In experiments on unstrained BeO (P63mc), the thermal conductivity is 209 W/(m K) (311 K) and the thermal conductivity is 250 W/(m K) (substrate). In experiments on unstrained BeO (bromellite, P63mc), the thermal conductivity is 370 W/(m K) (in the basal plane). At the GGA-PBEsol level, wurtzite beryllium oxide [No. 186] (-2% (10-10) biaxial strain) shows a lowest optical phonon at the zone centre (negative if imaginary) of 322.6 cm⁻¹, a mean lattice thermal conductivity at 300 K of 413.8 W/(m K), a lattice thermal conductivity across the c axis at 300 K of 407.9 W/(m K), a lattice thermal conductivity along the c axis at 300 K of 425.6 W/(m K) and a mean lattice thermal conductivity at 300 K with a single isotope of each element of 421.9 W/(m K).
At the r²SCAN level, rhombohedral manganese (Mn) [No. 166] (+2% (0001) biaxial strain) shows a density of states within about 0.2 eV of the Fermi level of 1.372 states/eV per atom, a mean Fermi velocity of 2.797 10⁵ m/s, an energy relative to the unstrained cell of 15.04 meV/atom and a mean in-plane stress, positive in tension of 10.98 GPa.
Experimentally, unstrained MnNiO3 (R-3) has a saturation moment per atom of 0.088 μB (298 K, room temperature, not ground state). According to ωB97X, ilmenite-type MnNiO3 [No. 148] (-1% (0001) biaxial strain) has a net magnetic moment of 0.20 μB/atom.
At the LDA level, CuSnBi [F-43m] shows a volume of 23.0 Å³/atom.
According to SOGGA, rhombohedral YNb3Al8 [No. 160] has a volume of 16.5 Å³/atom.
At the AM05 level, trigonal Al3BN3Sb [No. 156] shows a density of states within about 0.2 eV of the Fermi level of 0.131 states/eV per atom.
According to PET-OMAD-S (machine-learned potential), hexagonal Hf4AlC2Se [No. 187] has an elastic constant C44 of 113.0 GPa, a Poisson's ratio (Hill average) of 0.214, a longitudinal speed of sound in a polycrystal of 5.005 km/s, a transverse speed of sound in a polycrystal of 3.021 km/s and an elastic Debye temperature of 395.5 K.
At the GGA-PBEsol level, InSnI2Br [Cm] shows a bulk modulus of 12 GPa.
According to r²SCAN, monoclinic TlSbCl6 [No. 12] has a shear modulus (Hill average) of 3.30 GPa, a Young's modulus (Hill average) of 8.85 GPa, a Poisson's ratio (Hill average) of 0.342, a longitudinal speed of sound in a polycrystal of 1.970 km/s and a transverse speed of sound in a polycrystal of 0.966 km/s.
At the r2SCAN+D3(BJ)-ATM level, trigonal V3S5Se [No. 156] (same cell size and shape as Mo3S5Se) shows a density of states within about 0.2 eV of the Fermi level of 0.204 states/eV per atom, a spin polarisation near the Fermi level of -70.14 % and a largest spin moment on one atom of 0.983 μB.
At the LDA level, tetragonal HfCo2B2 [No. 139] shows a formation energy of -0.80 eV/atom.
At the r²SCAN level, tetragonal Pt2AgCu5 [No. 139] shows a volume of 13.2 Å³/atom.
At the DSH level, CaZrSn2O7 [C2] (on the lattice of CaZrTi2O7) shows a calculated band gap of 6.30 eV.
At the HSE06 level, orthorhombic Ge2Sn4SiC [No. 38] (+1.6% uniaxial deformation along [100]) (remark: without LO-TO splitting) shows a highest zone-center phonon frequency of 516 cm-1.
At the GGA-PBEsol level, tetragonal GaB2N2P [No. 119] (+1.2% (001) biaxial strain) shows a strain normal to the (001) plane of -0.788 %.
At the r²SCAN level, rhombohedral Ti2WB6 [No. 166] (remark: without LO-TO splitting) shows a highest zone-center phonon frequency of 877 cm-1.
At the r²SCAN level, tetragonal SrCdBiF [No. 129] (+1% uniaxial deformation along [110]) shows a lowest optical phonon at the zone centre (negative if imaginary) of 41.24 cm⁻¹.
At the HSE06 level, monoclinic CdHgZnSe3 [No. 8] shows a calculated band gap of 0.97 eV.
At the optB88-vdW level, cubic Al2RuPd [No. 225] (same cell size and shape as Hf2RuPd) shows a lowest optical phonon at the zone centre (negative if imaginary) of 71.93 cm⁻¹.
According to GGA-PBEsol, trigonal CaZn2As2 [No. 164] (-2% (0001) biaxial strain) has a lowest optical phonon at the zone centre (negative if imaginary) of 68.71 cm⁻¹, a mean lattice thermal conductivity at 300 K of 5.008 W/(m K), a lattice thermal conductivity across the c axis at 300 K of 5.747 W/(m K), a lattice thermal conductivity along the c axis at 300 K of 3.530 W/(m K) and a mean lattice thermal conductivity at 300 K with a single isotope of each element of 5.061 W/(m K).
According to r²SCAN, monoclinic Cu2B2S3Se [No. 5] (+2% biaxial strain in (001), no Poisson relaxation) (remark: without LO-TO splitting) has a highest zone-center phonon frequency of 610 cm-1.
According to PBEsol+SOC, hexagonal MgPb5 [No. 189] has a volume of 28.7 Å³/atom.
According to r2SCAN+rVV10, tetragonal RuNiCu [No. 107] has a resistivity times mean free path, ρλ (in the basal plane) of 5.388 10⁻¹⁶ Ω m² and a resistivity times mean free path, ρλ (along c) of 8.736 10⁻¹⁶ Ω m².
According to PBEsol+DMFT, cubic ScZrRuZn [No. 216] has a largest lasting moment of a d shell in the paramagnet of 0.095 μB, a largest instantaneous moment of a d shell of 1.467 μB and a mass enhancement of the quasiparticles of 1.044.